Within r²SCAN, an O atom (bonded to 2 In and 2 Zn; 2.77 Å from the defect) at interstitial H (charge -1; as H on metal; nearest metals Zn at 1.6 Å, Ga at 1.9 Å, Zn at 2.7 Å, Zn at 3.0 Å and Zn at 3.6 Å) in non-crystalline InGaZnO4 (remark: such values missed their lab check; a learned potential made the glass; usually not the lowest form at this charge) is found to have a ¹⁷O quadrupole coupling constant (C_Q) of -2.46 MHz and a quadrupole asymmetry parameter η of 0.41.